Simulation summary

DFT (r2SCAN) run on ordered Hf0.5Zr0.5Ga (C2, no. 5), -1.5% biaxial strain in the (100) plane finished: a-axis length = 20.42 Å, lattice parameter b = 5.361 Å, lattice constant c = 5.361 Å, density = 9.262 g cm⁻³, average distance from each atom to its closest neighbor = 2.626 Å, shortest center-to-vertex distance in the Hf coordination polyhedron = 2.763 Å
DFT (r2SCAN) run on Zr3Fe2Cu (Cmmm, no. 65), -1% biaxial strain in the (001) plane finished: a-axis length = 4.497 Å, lattice parameter b = 13.44 Å, lattice constant c = 3.178 Å, density = 7.759 g cm⁻³, average distance from each atom to its closest neighbor = 2.723 Å, shortest center-to-vertex distance in the Cu coordination polyhedron = 2.753 Å